First-principles data

Within EV93, AuCuIn₄ (No. 123) is found to have an average DOS within approximately ±0.2 eV of the Fermi level of 0.340 states/eV per atom. Within WC, a Mg₂Sn₅(100) slab (No. 127) (t_film = 5.2 Å) (remark: doubtful) is found to have an average DOS within approximately ±0.2 eV of the Fermi level of 0.579 states/eV per atom. Within r²SCAN, a Nb₁₁Mo(010) slab (No. 65) (t_film = 13.8 Å) is found to have an average DOS within approximately ±0.2 eV of the Fermi level of 1.286 states/eV per atom. a CoCr₂Te₄(001) slab (No. 12) (t_film = 11.6 Å) was studied in r²SCAN+rVV10, where its average DOS within approximately ±0.2 eV of the Fermi level equals 0.510 states/eV per atom, its spin polarization near the Fermi level equals 46.15 % and its max. atomic spin moment m_s equals 3.537 μB. A nanosheet of TiTe₂ (No. 166) (4-layer) was studied in r²SCAN+D3(BJ), where its average DOS within approximately ±0.2 eV of the Fermi level equals 0.406 states/eV per atom. a TaNi₂P₂(10-11) slab (No. 164) (t_film = 13.8 Å) was studied in HSE06, where its average DOS within approximately ±0.2 eV of the Fermi level equals 0.408 states/eV per atom. The (100) surface of Sc4Ga2O (I4/mmm) (10.4 Å film) was studied in LDA, where its average DOS within approximately ±0.2 eV of the Fermi level equals 0.786 states/eV per atom. Within LDA, the (100) surface of La3Mn2N5 (Immm) (5.4 Å film) (remark: not the ground state) is found to have an average DOS within approximately ±0.2 eV of the Fermi level of 0.501 states/eV per atom, a spin polarization near the Fermi level of 29.18 % and a max. atomic spin moment m_s of 2.591 μB. The (100) surface of BaAg2InSe4 (I-42m) (10.8 Å film) was studied in PBEsol, where its average DOS within approximately ±0.2 eV of the Fermi level equals 0.478 states/eV per atom. The (11-20) surface of Ir3Zn (P-6m2) (8.2 Å film) was studied in MVS, where its average DOS within approximately ±0.2 eV of the Fermi level equals 0.831 states/eV per atom. The (100) surface of BaZnAlSi2 (I-4m2) (6.7 Å film) was studied in HSEsol, where its average DOS within approximately ±0.2 eV of the Fermi level equals 0.434 states/eV per atom. Within r²SCAN, the (010) surface of TiCoNi4Al4 (Cm) (8.1 Å film) is found to have an average DOS within approximately ±0.2 eV of the Fermi level of 0.589 states/eV per atom.